{"formula": "free-standing Hf0.5Zr0.5O2 slab (parent phase: monoclinic P21/c, orientation: (-111), cation layers: 6)", "case": "alternating Hf/Zr cation planes, unpassivated, 1 Be_Hf + 1 V_O per 44 Å² surface cell, dopants in the subsurface (second) cation layer", "xc": "PBEsol on r2SCAN+rVV10 geometries", "remark": "not checked against measurements; includes a move of the O vacancy to the surface", "Be solution energy with wurtzite BeO as the Be source and monoclinic HfO2 as the sink [eV per Be]": 2.401, "change in E_vac(dopant side) − E_vac(far side) due to doping [eV]": -0.24}